| crystal | space group | system | method | remark | Eb^exc of the direct-exciton ground state [eV] |
|---|---|---|---|---|---|
| LiH2I | P21/m, #11 | +1.5% (001) biaxial strain, out-of-plane dimension fixed | HSE06+BSE | doubtful: the k-points may have missed a band edge, or a crossing of bands | 1.242 |